Computed values

At the PET-OMAD-S (machine-learned potential) level, Mg2GeSe4 [Fd-3m] (at 1.5 GPa) shows a volume of 22.3 Å³/atom.